Simulation summary

At the r²SCAN+rVV10 level, AlN(101̄0), bare before modification, with each of 2.2 N per nm² replaced by 3 F (0.93 nm² surface cell) shows a ΔE_vac vs. the unmodified surface (referenced to the potential deep in the slab) of 2.41 eV.
According to HSE06//r²SCAN+rVV10, one-OH-one-H-per-dimer Si(100)-(2×1) with all OH on the same side of the row, after 0.8 nm⁻² of the OH is displaced by F (1.18 nm² surface cell) (remark: r2SCAN+rVV10 missed its lab check on level shifts) has a ΔE_vac vs. the unmodified surface (referenced to the potential deep in the slab) of 0.25 eV.
At the rev-vdW-DF2//r²SCAN+rVV10 level, Cl/β-Si₃N₄(101̄0) (6.0 adatoms per nm² on the initially bare surface) (1.32 nm² surface cell) (remark: a rebuilt layer, which a real surface needn't reach) shows a ΔE_vac vs. the unmodified surface (referenced to the potential deep in the slab) of 0.03 eV.
According to r²SCAN+rVV10, chlorine-modified amorphous HfO₂ (bare starting surface, 2.5 substitutions/nm², each replacing one O with 2 Cl) (1.20 nm² surface cell) (remark: a rebuilt layer, which a real surface needn't reach; one patch of a glass that a learned potential made) has a ΔE_vac vs. the unmodified surface (referenced to the potential deep in the slab) of 0.79 eV.